{"formula": "cubic Mg1 Mn1 Rh2", "sg": "Fm-3m, cubic", "case": "keeping the MgTaRh2 lattice", "xc": "DFT-LDA", "electronic density of states near the Fermi level (within about 0.2 eV) [states/eV per atom]": 1.110, "mean magnitude of the group velocity on the Fermi surface [10⁵ m/s]": 2.440, "spin polarisation near the Fermi level [%]": 57.18, "highest spin moment of any atom [μB]": 3.485}
{"formula": "kyanite (Al2SiO5)", "case": "under biaxial strain of +1% in the (001) plane", "xc": "rigid-ion Morse (force field)", "remark": "doubtful: a label or description may not fit the structure that was computed", "energy relative to the unstrained structure [meV per atom]": 1.914, "mean in-plane stress σ∥ (positive = tensile) [GPa]": 3.313}
{"formula": "tetragonal Ag1 Ni4 Sb1 Sn2", "sg": "I4/mmm, tetragonal", "case": "keeping the Ni4InSn2Sb lattice", "xc": "r2SCAN meta-GGA", "electronic density of states near the Fermi level (within about 0.2 eV) [states/eV per atom]": 0.668}
{"formula": "triclinic Cd1 Hg2 Se2 Te3 Zn2", "sg": "P1, triclinic", "case": "P1-ordered, unlike-pair fraction 54%", "xc": "r2SCAN0", "theoretical bandgap [eV]": 1.77}